Calculated properties

compound & space group & system & functional & remark & formation energy [eV] \\
\hline
ScInN2 & C2/c & neutral Sc-on-In antisite, 32-atom cell, from the pure elements & WC & doubtful: it includes the strain energy of another functional's geometry & -4.75 \\
Hf4InGa & P4/mcc & neutral Hf-on-Ga antisite, 24-atom cell, from the pure elements & optB88-vdW & doubtful: it includes the strain energy of another functional's geometry & 2.06 \\
YbRu₂Si₂ & I4/mmm & neutral point defect V_Ru, 25-atom simulation cell, with respect to the elemental phases & MACE-MPA-0 (machine-learned potential) & - & 2.17 \\
Y2Rh3Cu & R-3m & neutral Rh vacancy, 24-atom cell, from the pure elements & r²SCAN+rVV10 & - & 2.40 \\
Hf₂Ti₆C₅ & Cm & neutral point defect V_C (site 1 of 4), 26-atom simulation cell, with respect to the elemental phases & GGA-PBEsol & - & 3.00 \\
Ca₂FeIr₄Ge₃ & P4̄m2 & neutral point defect Geᵢ, 30-atom simulation cell, with respect to the elemental phases & GGA-PBEsol & not the ground state & 1.15 \\
Hf₄Ir₃Zn & I4/mmm & neutral point defect Bᵢ, 32-atom simulation cell, with respect to the elemental phases & r²SCAN+SOC & doubtful: it includes the strain energy of another functional's geometry & -0.36 \\
RhZnSb & F4̄3m & neutral point defect V_Zn, 24-atom simulation cell, with respect to the elemental phases & GGA-PBEsol & - & 1.04 \\
CsZn2BO3Cl2 & R32 & neutral Cs vacancy, 36-atom cell, from the pure elements & r²SCAN+rVV10 & doubtful: it includes the strain energy of another functional's geometry & 5.91 \\
CuPS & Pnma & neutral point defect Sᵢ, 24-atom simulation cell, with respect to the elemental phases & GGA-PBEsol & - & 1.46 \\
La₈Ge₃AsTe₄ & R3̄m & neutral point defect V_Te (site 1 of 2), 32-atom simulation cell, with respect to the elemental phases & GGA-PBEsol & - & 4.15 \\
Y₂Pt₂Bi & P4/mbm & neutral point defect Y_Pt, 30-atom simulation cell, with respect to the elemental phases & PET-OMAD-S (machine-learned potential) & - & 2.65 \\
Sr₁₄CaMg & P4/mmm & neutral point defect V_Sr (site 2 of 5), 32-atom simulation cell, with respect to the elemental phases & r2SCAN meta-GGA & - & 1.07 \\
W₂MoVSe₈ & Pmm2 & neutral point defect Vac_W (site 2 of 2), 24-atom simulation cell, with respect to the elemental phases & rVV10 & - & 4.03 \\
La2YO3 & P-3m1 & neutral Y-on-La antisite, 24-atom cell, from the pure elements & GGA-PBEsol & - & 0.21 \\
W2Fe3P & P63/mmc & neutral P vacancy, 36-atom cell, from the pure elements & PET-OMat-S (machine-learned potential) & - & 3.19 \\